{"formula": "[As(C3H2O4)(OH)2]- (solvent: water)", "case": "seesaw, singlet, ligand bound by 2 carboxyl O; ligand, in any protonation state: malonate", "xc": "B3LYP-D4/C-PCM with no outer waters", "maximum harmonic frequency ω_max [cm⁻¹]": 3734}